First-principles data

Tl2PdF4 (space group P4/mmm) was studied in DFT-r2SCAN, where its E_f equals -1.72 eV atom⁻¹.

Within DFT-r2SCAN, LiPbF3 (space group Amm2) is found to have a net magnetization of 0.00 μ_B/atom.

Within DFT-r2SCAN, Mg3V5B12 (space group P-6m2) is found to have a lowest plasma frequency ωp along any direction of 2.67 eV, a maximum plasma frequency over all directions of 5.12 eV, an RMS Fermi velocity vF,rms of 4.49 10⁵ m/s, a product of bulk resistivity and electron mean free path of 12.0 10⁻¹⁶ Ω m², a best-axis resistivity scaling figure of merit ρ0 × λ of 9.0 10⁻¹⁶ Ω m² and a resistivity–mean free path product along the least favorable axis of 38.7 10⁻¹⁶ Ω m².

Interstitial H in Ba2ScAlPo5 (space group Cmc21) was studied in the study of a defect (r2SCAN, against HSE06's band edges), where its ΔHf of the defect at EF = E_VBM + Eg/2 in its most favorable growth limit equals 1.59 eV.

Within r2SCAN+rVV10, LiZnSbS4 (space group I-4) is found to have an E_f of -0.66 eV atom⁻¹.

TiNb5B6S6(0001) surface (space group P31m) was studied in DFT-r2SCAN, where its surface energy γ equals 0.04 J/m².

Within r2SCAN+rVV10, LaThNi2 (space group Pmmn) is found to have a net magnetization of 0.00 μ_B/atom.

RaAcGaO4 (space group I4mm) was studied in DFT-r2SCAN, where its E_f equals -2.82 eV atom⁻¹.